When the recoil ejection of SiCl from the surface of initially clean Si(100)-p(2×2) (asymmetric dimers) with 6.8 Cl/nm² added (kick along the outward normal to the group SiCl as a whole, which has 3 Si-Si bonds to the surface and whose Si lies 1.94 Å below the highest atom, 1.18 nm² cell at 0 K) is calculated with r²SCAN (remark: this method missed its lab check on differences between elements' cohesive energies), the energy cost of removing a neutral SiCl group with both fragment and surface held rigid is 6.24 eV.